Simulation summary

When Mo(CO)6 adsorbed on a full inhibitor layer of butylphosphonic acid (bound by BuPO3H2 → PC4H10O3* + ½ H2; 5.6 per nm²), less one molecule per cell, on bare TiN(100) (1.78 nm² cell, gas at 10 Pa) is calculated with transition-state theory on r2SCAN+rVV10 (remark: not checked against measurements; its electronic state is in doubt; with estimated vibrations), the lg θ$_{eq}$ for molecular adsorption at 250 °C, with no reactions considered is -7.8.